First-principles data

otherwise bare Ge(001)-(2×1) strained −1.5% in plane, reaction BH2* → BH* + H* (decomposition of an adsorbed fragment; the group's H moves to a surface Ge atom that is three or more bonds from its site, and its B atom bonds to a surface Ge atom that is two bonds from its site) at the two atoms of one dimer (Ge-BH2 and Ge-H), 2.48 nm² slab cell | r2SCAN+rVV10 (remark: this method missed its lab check on barriers; a state with two lone dangling bonds may have a lower, spin-polarized form; the surface rearranged as it relaxed) | activation energy for the back reaction: 1.54 eV
amorphous In-Ga-Zn oxide (In:Ga:Zn = 1:1:2), O atom (bonded to 1 In, 1 Ga and 1 Zn; 3.09 Å from the defect) at interstitial H (charge -1; as H on metal; nearest metals Zn at 1.6 Å, Ga at 1.8 Å, Zn at 2.9 Å, Ga at 3.0 Å and Ga at 3.3 Å) | LAK on r2SCAN geometries (remark: such values missed their lab check; a learned potential made the glass; usually not the lowest form at this charge; includes a lasting rearrangement of the glass) | oxygen-17 quadrupolar coupling C_Q: 4.17 MHz
titanium disilicide (TiSi₂) (space group Cmcm), free-standing (010) slab, 4.96 nm thick,, atomic layers: 36, termination: Si on Ti (both faces), unrelaxed first interlayer spacing: 1.99 Å, temperature: 300 K, current direction: [001] | DFT (r2SCAN) (remark: not checked against measurements) | ballistic conductance normalised to width: 25.9 G₀/nm | Sharvin conductance per unit area: 0.405 ×10¹⁵ S/m² | specific ballistic conductance (G/A) divided by its bulk value: 1.08 | bulk-normalized conductivity (CRTA, same τ as bulk): 0.994
O vacancy near the interface of HfO2/SiO2 on Si(001) (model 2), 2.8 Å inside a-SiO₂, from interface 3, the second interface of SiO₂ with HfO₂, at a 2-fold Si-coordinated site | hybrid DFT (HSE06) (remark: one site in one model) | net spin moment, q = +2: 0.00 Bohr magnetons | closest Si–Si distance across the vacancy at charge +2: 4.66 angstrom
diamond cubic silicon, Au_Si–Bi_Si pair, charge +1, spin 3/2, about C3v symmetry, nucleus: Si with 4 Si at 2.35 to 2.36 Å, 5.69 Å from the atom with the most spin, mean of 3 alike | hybrid DFT (HSE06) (remark: the ground state is unsure; the isotropic part lacks core polarization) | Fermi-contact hyperfine coupling a for silicon-29: -6.96 MHz | anisotropic ²⁹Si hyperfine constant b (A∥ = a + 2b): -1.86 MHz
Ni monomer at a close-packed step on Pt(100) | RPBE (remark: the same calculation in r2SCAN+rVV10 missed its lab check on barriers) | terrace migration energy for hopping, upper terrace: 0.889 eV | activation energy for adatom hopping along the foot of the step: 0.623 eV | E_hop for descent over the step (from the upper edge): 0.940 eV | ESB for a descending hop (descent transition state relative to terrace transition state): 0.071 eV | downhill exchange barrier at the step, from the upper edge: 0.817 eV | ES barrier for descent by exchange, E_saddle(step) − E_saddle(terrace): -0.051 eV
amorphous InGaO_x (In/Ga = 1/2), Ga atom (bonded to 4 O; 2.23 Å from the defect) at an O vacancy (charge +2; the missing O was bonded to 1 In and 2 Ga; nearest metals Ga at 2.1 Å, In at 2.1 Å, Ga at 2.2 Å, Ga at 2.6 Å and Ga at 3.4 Å) | LAK on r2SCAN geometries (remark: such values missed their lab check; a learned potential made the glass) | ⁷¹Ga C_Q: 26.7 MHz
hydroxylated bixbyite In₂O₃(111) (3.4 bridging OH nm⁻²), reaction (O)2InMe* + H2O → (O)2In(OH)* + CH4 (co-reactant's ligand exchange; following O-H* + InMe3 → O-InMe2* + CH4 and then O-H* + O-InMe2* → (O)2InMe* + CH4; the grafted In is bonded to three O of the surface), 1.78 nm² slab cell | transition-state theory on HSE06-D3(BJ)//r2SCAN+rVV10 (remark: r2SCAN+rVV10 missed its lab check on barriers; the barrier may be largely the molecule's release from another site) | log10 of the reaction rate per free site in s⁻¹ from the gas at 1 Torr and 200 °C: -8.5 | log10 of the reaction rate per free site in s⁻¹ from the gas at 1 Torr and 300 °C: -6.6 | log10 of the reaction rate per free site in s⁻¹ from the gas at 1 Torr and 400 °C: -5.2 | log k (base 10, s⁻¹) referenced to the adsorbed state, T = 100 °C: -11.6 | log k (base 10, s⁻¹) referenced to the adsorbed state, T = 200 °C: -6.3 | log k (base 10, s⁻¹) referenced to the adsorbed state, T = 300 °C: -2.8
monoclinic HfO2 (space group P21/c), Nb on Hf's site next to Sn on Hf's site, charge +1, atom: Sn with 7 O at 2.02 to 2.52 Å, part of the defect | PBEsol ΔSCF on r2SCAN geometries (remark: such values missed their lab check, which had only other elements) | Sn 3d BE shift referenced to the tin-on-hafnium defect with charge 0: 0.17 eV
silanol-terminated SiO₂(101) in the α-cristobalite structure, αOH = 4.9 OH/nm² (single silanols only), reaction O-Fe(iPr-amd)* + H2O + H2O → O-Fe(OH)* + HiPr-amd + H2O (co-reactant's ligand exchange; following O-H* + Fe(iPr-amd)2 → O-Fe(iPr-amd)* + HiPr-amd; the grafted Fe is bonded to one O and one OH of the surface; iPr-amd = N,N'-diisopropylacetamidinato), 1.63 nm² slab cell | RPBE//r2SCAN+rVV10 (remark: r2SCAN+rVV10 missed its lab check on barriers) | activation barrier relative to the adsorbed state: 0.24 eV | transition-state energy relative to the separated reactants: -0.36 eV | reverse barrier height with respect to the products in their adsorbed state: 0.38 eV | energetic span of the reaction path, desorption included (largest rise from any state to a later one): 0.48 eV
HfSiO4 (space group I41/amd), Co on Hf's site, charge 0, spin 5/2, about Cs symmetry, nucleus: Si with 4 O at 1.58 to 1.66 Å, 3.3 Å from the atom with the most spin | DD-PBE0 on HSE06 geometries (remark: the isotropic part lacks core polarization) | Fermi-contact hyperfine coupling a for silicon-29: 5.97 MHz | anisotropic ²⁹Si hyperfine constant b (A∥ = a + 2b): -0.27 MHz
pristine α-Al₂O₃(0001), surface Al atom (bonded to 3 O, and to F of the adsorbate; 0.3 Å above the adsorbate-free surface's top heavy atom; Al-O 1.68 to 1.78 Å, Al-adsorbate F 1.89 Å) beside intact adsorbed SF4, adsorbed at a surface density of 0.73 × 10¹⁴ per cm² | HSE06 ΔSCF on r2SCAN+rVV10 geometries (remark: its lab check passed, but had no case like this; partly dissociated, with a bond stretched by over 18%; its calibration, in a metal, may not carry over; at best metastable, as a reacted form is lower) | Al 2p3/2 BE (vs. E_vac of the adsorbate-free surface, one-point calibration to experiment): 79.42 eV
Co(PF₃)* on Co/Si-terminated CoSi₂(110) | r2SCAN+rVV10//rev-vdW-DF2 (remark: the same calculation in rev-vdW-DF2 missed its lab check) | E_form using solid Co and HF, PH₃ and H₂ gases as references: -4.14 eV
SiMe3(NMe2) adsorbed on 4H-SiC(000-1), with one H on each top C atom, molecular adsorbate, areal density 1.02 nm⁻² | r2SCAN+rVV10 | net Bader charge of the adsorbate: -0.01 e | adsorption-induced vacuum level shift: -0.13 eV
rocksalt magnesium oxide, F_O–V_Mg pair, charge +1, spin 1, about Cs symmetry, nucleus: O with 6 Mg at 2.06 to 2.14 Å, 2.94 Å from the atom with the most spin, mean of 3 alike | hybrid DFT (HSE06) (remark: HSE06, which gave the structure, may spread the hole too far) | ¹⁷O hyperfine coupling (Axx + Ayy + Azz)/3: -1.02 MHz | ¹⁷O anisotropic HFCC A_aniso (A∥ = A_iso + 2A_aniso): -2.61 MHz | oxygen-17 quadrupole coupling constant (QCC): -0.73 MHz | η: 0.54 | Voronoi spin population of the atom: 0.029 electrons | PAW-sphere s spin population of the atom: 0.001 electrons
CdTe (F-43m) with I on 6.25% of the Te sites (9.0×10²⁰ cm⁻³), periodic array of neutral dopants, at the undoped r2SCAN+rVV10 lattice, no spin-orbit coupling | HSE06 on r2SCAN geometries (remark: not checked against measurements) | rms electron–defect scattering matrix element of the dopant multiplied by supercell volume Ω, for q = 0.96 Å⁻¹ at 1.06 eV from the conduction band edge: 22 eV Å³
NH₂/NH-terminated β-Si₃N₄(0001) with 6.0 NH₂ nm⁻² and 6.0 NH nm⁻², N atom (in a molecule with no bond to the surface; bonded to 2 C and Hf; accepting an H bond from N; one of 4 alike) of intact adsorbed Hf(NEtMe)4, adsorbed at a surface density of 0.67 × 10¹⁴ per cm² | r2SCAN ΔSCF on r2SCAN+rVV10 geometries (remark: not checked against measurements) | N 1s binding energy shift vs. N bound to 2 C and Hf in gaseous TEMAH: -0.65 eV | initial-state N 1s binding energy shift with respect to N bound to 2 C and Hf in gaseous TEMAH: 0.13 eV | final-state term ΔE_final of the N 1s binding-energy shift from N with 2 C and one Hf as nearest neighbours in Hf(NEtMe)4 vapour: -0.78 eV
wurtzite gallium nitride (space group P6₃mc), Sn_Ga–Hᵢ pair, total spin moment of 0 μB in the +2 charge state and 1 μB in the +1 charge state, with a metastable structure in the +2 charge state | HISS + one-dimensional multiphonon theory with HSE06 coupling (remark: one charge is never the lowest (negative U); the pair isn't bound at some charges; one vibration describes it poorly; from an extrapolated curve; other routes probably dominate; such values missed their lab check badly, and real capture can be far faster) | electron-capture cross section of the +2 charge state at 300 K, direct multiphonon process: 3.3e-14 cm²
Al₂SiO₅/GaN(0001) interface with a nearby nitrogen vacancy, 0.8 Å into the GaN from its (0001̄) nitrogen-face interface with Al₂SiO₅ (interface 2) | hybrid DFT (HSE06) (remark: one site in one model; a metastable level; includes a wider rearrangement of the stack; this method missed its lab check) | ε(+3/+2) − E_VBM, GaN: 0.80 eV | ε(+2/+1) − E_VBM, GaN: 0.70 eV
amorphous InZnO_x (In/Zn = 1/2), Zn atom (bonded to 4 O; 3.39 Å from the defect) at an O vacancy (charge 0; the missing O was bonded to 1 In and 3 Zn; nearest metals Zn at 1.5 Å, Zn at 1.7 Å, Zn at 1.8 Å, In at 2.8 Å and In at 2.9 Å) | DFT (r2SCAN) (remark: such values missed their lab check; a learned potential made the glass) | ⁶⁷Zn NMR quadrupolar coupling parameter C_Q: 16.4 MHz | quadrupole asymmetry parameter η: 0.56
near-interface H interstitial at Si₃N₄ on GaN(11̄00), on the a-Si₃N₄ side, 0.8 Å from interface 2, bonds: 1 N at charge +1, 1 Ga and 1 Si at charge -1 | hybrid DFT (HSE06) (remark: one site in one model; one charge is only metastable; this method missed its lab check; includes rebonding) | ΔQ = (Σ mi ΔR_i²)^½ between charge states +1 and 0: 7.5 amu^½ Å
perovskite SrZrO3 with 2 K for Sr and 1 O vacancy in 8 formula units, lowest arrangement found, stress-free, space group Pm | r2SCAN+rVV10 (remark: not checked against measurements) | largest O displacement magnitude u_max from ideal positions: 0.46 angstrom
diamond(100)-(2×1) with H on both atoms of every dimer, one each, etch step (*C)2(*CH)CH + H2O2(g) → (*C)2CH(OH) + *CH(OH) (H2O2 breaking the C-C dimer bond), lateral cell area of 1.01 nm² | HSE06-D3(BJ)//r2SCAN+rVV10 (remark: not checked against measurements) | reaction energy ΔEr from the isolated reactants to the product: -0.15 eV | product energy relative to the isolated reactants, at the most favourable site found: -0.47 eV
hydroxyl-terminated hexagonal La₂O₃(0001) with a surface OH density of 10.0 nm⁻², band of the bend of OH bonded to Hf and two La (the 2nd highest in wavenumber of 4 such; one mode per cell) at the reacting site after the step O-HfCl3* + H2O → O-HfCl2(OH)* + HCl (earlier: HfCl4 binds at O-H and loses Cl as HCl), lateral cell size 1.2 nm² | rev-vdW-DF2 (remark: such values missed their lab check in r2SCAN+rVV10; one of several forms of this termination; the product may have lower forms) | harmonic frequency: 788 cm-1